DFT results

## Ta₂AlC MAX phase (space group P6₃/mmc, #194), +2.4% (10-10) biaxial strain
PET-OMAD-S (machine-learned potential) results
energy relative to the unstrained cell: 18.48 meV/atom
mean in-plane stress, positive in tension: 8.341 GPa

## ilmenite CdSnO₃ (space group R-3, #148), +1.5% strain applied along the [11-20] axis
DFT (r2SCAN) results
energy relative to the unstrained cell: 1.634 meV/atom
uniaxial stress, positive in tension: 2.717 GPa

## orthorhombic La₄O₄TeS (space group Cmmm, #65), -0.8% (100) biaxial strain
DFT (r2SCAN) results
energy relative to the unstrained cell: 1.260 meV/atom
mean in-plane stress, positive in tension: -1.204 GPa

## trigonal Al₆PAs₂Sb₃ (space group P3m1, #156), +1.5% (0001) biaxial strain
DFT (PBEsol) results
energy relative to the unstrained cell: 4.644 meV/atom
mean in-plane stress, positive in tension: 1.930 GPa

## MgBeZnSe3 (space group P3m1), +1.2% shear strain between [1-100] and [0001]
r2SCAN+rVV10 results
energy relative to the unstrained cell: 0.189 meV/atom
shear stress: 0.231 GPa

## tetragonal Ga₂Se₃ (space group I4₁md, #109), +2.4% (001) biaxial strain
PBEsol+D3(BJ) results
energy relative to the unstrained cell: 6.780 meV/atom
mean in-plane stress, positive in tension: 1.713 GPa

## tetragonal TiMoCu (space group P4/nmm, #129), (100) plane strained biaxially by +1.5%, remaining dimensions unchanged
EAM (force field) results
energy relative to the unstrained cell: 6.138 meV/atom
mean in-plane stress, positive in tension: 4.146 GPa

## tetragonal ZnSnP₂ (space group P-4m2, #115), -2% (001) biaxial strain
DFT (PBEsol) results
energy relative to the unstrained cell: 6.601 meV/atom
mean in-plane stress, positive in tension: -2.365 GPa

## monoclinic ZnMoO₄, -1.5% strain applied along the [001] axis
DFT (PBEsol) results
energy relative to the unstrained cell: 1.463 meV/atom
uniaxial stress, positive in tension: -2.874 GPa

## rhombohedral ordered In₀.₄Ga₀.₆As₀.₈Sb₀.₂ (space group R3m, #160), (0001) plane strained biaxially by +2%, remaining dimensions unchanged
PET-OMAD-S (machine-learned potential) results
energy relative to the unstrained cell: 7.496 meV/atom
mean in-plane stress, positive in tension: 2.203 GPa

## γ-Mg₂GeO₄, +1.5% strain applied along the [001] axis
rigid-ion Morse (force field) results
energy relative to the unstrained cell: 1.232 meV/atom
uniaxial stress, positive in tension: 2.532 GPa

## tetragonal Pb₃SnSeTe₃ (space group P4/mmm, #123), +3% (001) biaxial strain
PET-OMat-S (machine-learned potential) results
energy relative to the unstrained cell: 17.65 meV/atom
mean in-plane stress, positive in tension: 2.631 GPa

## half-Heusler NbIrGe, -1.5% strain applied along the [111] axis
DFT (r2SCAN) results
energy relative to the unstrained cell: 3.455 meV/atom
uniaxial stress, positive in tension: -4.033 GPa

## Li3Ti3Ir3SnSi2 (space group Imm2), +2.25% biaxial strain in the (100) plane, other dimensions held
r2SCAN+D3(BJ)-ATM+SOC results
energy relative to the unstrained cell: 17.37 meV/atom
mean in-plane stress, positive in tension: 8.454 GPa

## rhombohedral La₂SeF₂Cl₂ (space group R-3m, #166), +2.4% strain applied along the [1-100] axis
r2SCAN+D3(BJ) results
energy relative to the unstrained cell: 3.807 meV/atom
uniaxial stress, positive in tension: 2.205 GPa

## rhombohedral FeAuF₆ (space group R-3, #148), +0.8% (10-10) biaxial strain
MACE-MPA-0 (machine-learned potential) results
energy relative to the unstrained cell: -20.03 meV/atom
mean in-plane stress, positive in tension: -1.031 GPa

## Ba2ZrTiO6 (space group Fm-3m), +1.5% uniaxial strain along [111]
rigid-ion Morse (force field) results
energy relative to the unstrained cell: 2.474 meV/atom
uniaxial stress, positive in tension: 3.852 GPa

## trigonal In₂AlP₂As (space group P3m1, #156), (0001) plane strained biaxially by +1%, remaining dimensions unchanged
DFT (r2SCAN) results
energy relative to the unstrained cell: 2.583 meV/atom
mean in-plane stress, positive in tension: 1.667 GPa

## Pb4SSe2Te (space group R3m), +1.5% biaxial strain in the (11-20) plane
PET-OMat-S (machine-learned potential) results
energy relative to the unstrained cell: 2.525 meV/atom
mean in-plane stress, positive in tension: 0.792 GPa

## orthorhombic ordered Si₀.₅Sn₀.₅ (space group Fmmm, #69), (010) plane strained biaxially by +1.6%, remaining dimensions unchanged
GFN1-xTB (tight binding) results
remark: doubtful: it relaxed to a cell whose proportions differ from the given one's by over 8%
energy relative to the unstrained cell: 6.215 meV/atom
mean in-plane stress, positive in tension: 2.081 GPa

## monoclinic LaScTa₂O₈ (space group C2, #5), -1% (100) biaxial strain
DFT (r2SCAN) results
energy relative to the unstrained cell: 2.373 meV/atom
mean in-plane stress, positive in tension: -3.130 GPa

## marcasite-type RuAs₂, +2% strain applied along the [001] axis
DFT (r2SCAN) results
energy relative to the unstrained cell: 4.473 meV/atom
uniaxial stress, positive in tension: 4.274 GPa

## trigonal AlBPSb (space group P3m1, #156), -1% (0001) biaxial strain
r2SCAN+D3(BJ) results
energy relative to the unstrained cell: 3.089 meV/atom
mean in-plane stress, positive in tension: -2.433 GPa

## BaSrPdAg (space group Amm2), -2% biaxial strain in the (001) plane
PET-OMat-S (machine-learned potential) results
energy relative to the unstrained cell: 3.998 meV/atom
mean in-plane stress, positive in tension: -1.008 GPa

## rocksalt SrO, +1.5% strain applied along the [001] axis
rigid-ion Morse (force field) results
energy relative to the unstrained cell: 1.821 meV/atom
uniaxial stress, positive in tension: 2.216 GPa

## rhombohedral Sc₂S₃ (space group R-3c, #167), +0.8% (11-20) biaxial strain
r2SCAN+rVV10 results
energy relative to the unstrained cell: 1.135 meV/atom
mean in-plane stress, positive in tension: 1.079 GPa

## tetragonal ordered CdS₀.₅Se₀.₅ (space group P-4m2, #115), +1.5% (110) biaxial strain
DFT (PBEsol) results
energy relative to the unstrained cell: 1.610 meV/atom
mean in-plane stress, positive in tension: 0.652 GPa

## antiperovskite Sr₃PbO (space group Pm-3m, #221), -2% (110) biaxial strain
AM05 results
energy relative to the unstrained cell: 7.661 meV/atom
mean in-plane stress, positive in tension: -2.394 GPa

## tetragonal CuHg₂InSe₄ (space group I-4, #82), +1% (001) biaxial strain
BEEF-vdW results
energy relative to the unstrained cell: 0.652 meV/atom
mean in-plane stress, positive in tension: 0.387 GPa

## tetragonal AgCuAl₂Te₄ (space group I-4, #82), +1% (100) biaxial strain
r2SCAN+rVV10+SOC results
energy relative to the unstrained cell: 1.101 meV/atom
mean in-plane stress, positive in tension: 0.610 GPa

## Mg2CdHgS2Se2 (space group Pmm2), +3% biaxial strain in the (010) plane
DFT (r2SCAN) results
energy relative to the unstrained cell: 12.32 meV/atom
mean in-plane stress, positive in tension: 2.551 GPa

## rhombohedral ordered Cd₀.₂₅Zn₀.₇₅Se₀.₅Te₀.₅ (space group R3m, #160), +0.75% strain applied along the [11-20] axis
Stillinger-Weber (force field) results
energy relative to the unstrained cell: 0.340 meV/atom
uniaxial stress, positive in tension: 0.541 GPa